With HSE06 at r²SCAN's lattice, we obtain for the Al self-interstitial in alpha-Al₂O₃ (R-3c, rhombohedral) (q = +3, point group S₆) an average Al–O bond length over 6 bonds to the defect Al of 1.857 Å.